- Nb5Se4(110) [I4/m], film 13.9 angstroms in thickness: HSE electron work function 3.7 eV
- β-Pu2O3(0001), film 11.7 angstroms in thickness: r²SCAN (remark: doubtful) electron work function 3.0 eV
- Ir3Rh(0001) [P63/mmc], film 6.6 angstroms in thickness: r²SCAN+rVV10 electron work function 5.7 eV
- Ti8In(001) [I4/mmm], film 5.9 angstroms in thickness: SG4 electron work function 3.7 eV
- Zr8Au [I4/mmm], (001) surface, 8.4 Å film: HSEsol electron work function 3.6 eV
- Ti2NbRu6Al3(10-10) [P-3m1], film 3.7 angstroms in thickness: GGA-PBEsol electron work function 4.3 eV
- Cu3Sn(0001) [P63/mmc], film 6.4 angstroms in thickness: GGA-PBEsol electron work function 4.6 eV
- Cs2BiF6 [Fm-3m], (111) surface, 10.7 Å film: GGA-PBEsol electron work function 5.6 eV
- HfTiSi, (101) surface slab, about 10 Å thick, orientation given in the ordered crystal's axes, with tantalum in place of the outermost titanium: GGA-PBEsol electron work function 3.5 eV
- V4Pd [Fmmm], (100) surface, 9.2 Å film: GGA-PBEsol electron work function 4.0 eV
- Nb7Ir6(10-11) [R-3m], film 4.5 angstroms in thickness: v2-sregTM electron work function 4.3 eV
- Nb8Ru, (101) film, about 9 Å thick ({310} on the underlying cubic axes), with Hf for the outermost Nb: GGA-PBEsol electron work function 3.5 eV
- V2Te3, Bi substitutional on Te (site 1 of 3) in a sheet, doped with 5.56% bismuth: GGA-PBEsol electron work function 4.6 eV
- Co2C(001) [Pnnm], film 7.1 angstroms in thickness: GGA-PBEsol electron work function 5.1 eV
- UB12 [Fm-3m], (001) surface, 11.1 Å film: r²SCAN+rVV10 electron work function 5.1 eV; vs expt.: UB12 (Fm-3m): work function 2.89 eV (extrapolated to 0 K from linear high-temperature dependence)
- ScPd7Ge2, (100) film, about 8 Å thick (on the ordered crystal's own axes), with Ni for the outermost Pd: BEEF-vdW (remark: doubtful: the cells may differ in a second way, such as a distortion that only some of them made, so their differences needn't come from the stated change) electron work function 4.5 eV